At the r2SCAN+rVV10 level, C<sub>8</sub>H<sub>6</sub>O<sub>2</sub> [P2<sub>1</sub>/c] shows a m<sub>h</sub>* along c of 3.2 m_0 and a m*<sub>h</sub>,b of 5.7 m_0.
According to r²SCAN, CrAlSi [Fdd2] has a mean Bader basin volume V<sub>Bader</sub> of Cr of 13.5 Å³, a mean Bader basin volume V<sub>Bader</sub> of Al of 6.3 Å³ and a mean Bader basin volume V<sub>Bader</sub> of Si of 18.3 Å³.
According to r²SCAN, Ta3NiB7 [Cmcm] has an occupation n_5d per Ta atom of 3.9, an occupied Ta 5d band center relative to the Fermi level of -4.69 eV, an occupation n_3d per Ni atom of 8.7, an occupied Ni 3d band center relative to the Fermi level of -3.44 eV, an occupation n_2p per B atom of 2.6 and an occupied B 2p band center relative to the Fermi level of -6.42 eV.
According to r²SCAN, Li4MgGa [P6/mmm] has an unscreened plasma energy of the conduction electrons of 5.41 eV, a smallest eigenvalue of the unscreened plasma frequency tensor of 4.97 eV, a position of the lowest plasmon resonance of 2.98 eV, a width of the transparency window above the plasmon of 0.00 eV, a plasmonic FOM (−Re ε/Im ε) at 633 nm of 1.1 and a total solar absorptance of an opaque surface of 31 %.